First-principles data

We ran harmonic transition-state theory on optB88-vdW//rev-vdW-DF2 on splitting of CH2C(C)CCHCHC* into co-products CCHCHC* and CH2CC* on the (0001) face of ruthenium (remark: the same calculation in rev-vdW-DF2 missed its lab check on barriers) and found that its log10 of the forward rate constant in s⁻¹ at 200 °C is 6.4, its log10 of the forward rate constant in s⁻¹ at 300 °C is 7.6, its log10 of the forward rate constant in s⁻¹ at 400 °C is 8.5 and its log10(k_rev/s⁻¹) at 300 °C, per site at unit coverages is 3.7.
We ran scalar-relativistic PBE0 on a pair of neutral P and Ba atoms in vacuum (ΔE = E_pair − ΣE_atom, lowest electronic state identified) (remark: not checked against measurements) and found that its E_int at R = 1.2 Å is 75.88 eV, its E_int at R = 1.3 Å is 51.10 eV, its E_int at R = 1.4 Å is 33.63 eV, its E_int at R = 1.5 Å is 21.83 eV, its E_int at R = 1.6 Å is 13.93 eV and its E_int at R = 1.8 Å is 4.922 eV.
We ran CCSD(T) with measured sublimation enthalpies and rev-vdW-DF2's formation energy of the solid on the reaction 3 IrF6(g) + 19 SiH2I2(g) → Ir3Si5(s) + 9/2 SiF4(g) + 19/2 SiI4(g) + 19 H2(g) and found that its ΔHr at 298 K is -54.33 eV.
When the etch step *IrF5 + *F → IrF6(g) (the Ir is an adatom, and takes F from the terrace) on Ir(111) with 1.0 F/nm² on the terrace (lateral cell area of 1.02 nm²) is calculated with rev-vdW-DF2//r2SCAN+rVV10 (remark: not checked against measurements; the open-shell product is less sure), the energy of reaction with the products at infinite separation is 2.74 eV and the ΔE_des of the volatile product from its most stable adsorbed configuration located is 2.18 eV.
When gaseous SiCl3(NCO) (name: trichloro(isocyanato)silane) is calculated with ωB97M-V without VV10//ωB97X-D3(BJ) (remark: not checked against measurements), the static isotropic electronic polarizability α_iso is 12.5 Å^3.
When the gas-phase dissociative electron attachment e⁻ + SiH3CH2SiH2Me → SiH3CH2SiH2⁻ + CH3 (parent molecule: 1,3-disilabutane) is calculated with B2GP-PLYP-D3(BJ)//ωB97X-D3(BJ) (remark: not checked against measurements), the thermochemical threshold Eth(0 K) is 2.40 eV.
When F_i–H_i in monoclinic hafnia [P21/c, No. 14] (charge +1, C1 symmetry, local vibrational mode: the 2nd highest of 3, a bend or wag of H across its bond to O) is calculated with DFT-r2SCAN, the vibrational frequency in the harmonic approximation is 915 cm^-1 and the harmonic vibrational frequency with ¹⁸O substituted for ¹⁶O at an O site 0.97 Å from the defect H atom is 911 cm^-1.
When Pb on Mo's site at the coherent twin boundary on (112) in Mo [Im-3m] is calculated with RPBE on r2SCAN geometries (remark: not checked against measurements), the E_seg at the site nearest the fault plane, negative for binding is -0.334 eV and the ΔE_seg (most favorable site near the fault, negative = segregation favored) is -0.334 eV.